According to r2SCAN+rVV10, Si-doped polar orthorhombic Hf0.5Zr0.5O2 (Pca2₁) with Si on 6.25% of cation sites ((001) film, -3% biaxial strain, Hf15Zr15Si2O64 SQS cell, homogeneous polarization switching via Pbcm with O crossing the cation planes) (remark: not checked against measurements) has a switching barrier of 134.8 meV per formula unit, an energy of the reversed state relative to the start, with the dopants left in place of 14.4 meV per formula unit and a spontaneous polarization (half the charge switched along c) of 73.3 μC/cm².
At the r2SCAN+rVV10 level, the reaction [C5H7O2]* + HfCp(OMe)3 → OMe* + [C5H7O2]Hf(C5H5)(OMe)2 (HfCp(OMe)3 = (cyclopentadienyl)trimethoxohafnium) at a full inhibitor layer of acetylacetone (enol) (bound by Hacac + NH2* → C5H7O2* + NH3; 3.4 per nm²) on NH2/NH-terminated amorphous Si3N4 (4.3 NH2/nm², 4.3 NH/nm²) (lateral cell area: 1.16 nm²) (remark: not checked against measurements; from a constrained structure, not a true saddle; its edge-sharing tetrahedra may be unusually reactive; one patch of a glass that a learned potential made; the slab has a lower form) shows a transition-state energy (relative to the separated reactants) of 3.40 eV and an activation barrier (from the adsorbed state) of 4.27 eV.
According to B3LYP-D4/C-PCM, the Sn–O bond-breaking reaction of HF with the Sn(OH)3-OSn(OH)2CH3 cluster (Sn-oxo photoresist model) in water (3 additional explicit water molecules, 1 M etchant, pathway in which the metal first binds the incoming group) (remark: this method missed its lab check; rough, as its top isn't a saddle; the metal has fewer neighbors than in many solids, so may react far more easily than its film; the metal may hold too few waters; ωB97M-V's barriers on metals are below measured ones; forms with a further bridge, which can be much lower, were left out) has a Gibbs energy rise at 25 °C (between the two points that set ωB97M-V's barrier) of 24.5 kJ/mol.
At the PBEsol ΔSCF on r2SCAN+rVV10 geometries level, a surface Cu atom (bonded to 9 Cu, and to P of the adsorbate; level with the adsorbate-free surface's top heavy atom) beside reacted POCl3 (split into Cl2OP (on Cu) and Cl (on Cu)) on adsorbate-free Cu (111) facet (adsorbate coverage of 1.14 per nm²) (remark: its lab check passed, but had no case like this; other products may be lower) shows a core-level Cu 2p3/2 binding energy (from the Fermi level, calibrated to one measured line) of 933.17 eV and a core-level Cu 2p3/2 binding-energy shift (relative to the substrate's own line) of 0.36 eV.
According to r2SCAN+rVV10//rev-vdW-DF2, surface-bound SiH3SiHSiH3 on (210)-oriented TiSi (silicon termination, axial lengths b < c < a) (remark: the same calculation in rev-vdW-DF2 missed its lab check) has a formation energy (against SiH4(g) and H2(g)) of -2.13 eV.
According to r2SCAN on HSE06 geometries, As(Si)-Pt(Si) in Si (charge -1, spin 1, about C3v symmetry, nucleus: Si with 4 Si at 2.36 Å, 5.93 Å from the atom with the most spin, mean of 6 alike) (remark: the ground state is unsure; sensitive to the k-mesh; the isotropic part lacks core polarization) has an isotropic ²⁹Si hyperfine coupling a of -23.9 MHz and an axial ²⁹Si hyperfine coupling b (A∥ = a + 2b) of -2.11 MHz.
According to one-shot HSE06 on r2SCAN+rVV10 orbitals and geometries, a slab model of the monoclinic ZrO2 (-111) surface (P21/c, free-standing, 6 cation layers) (bare surfaces) (remark: not checked against measurements) has a surface energy (mean of both faces) of 1.04 J/m2 and an energy relative to the bulk monoclinic (P21/c) phase of 240.3 meV per cation.
At the r2SCAN-D4//ωB97X-D3(BJ) level, the gas-phase dissociative ionization e⁻ + B(iPr)Cl2 → B(iPr)Cl⁺ + Cl + 2 e⁻ (remark: not checked against measurements) shows a thermochemical threshold energy at 0 K of 11.66 eV.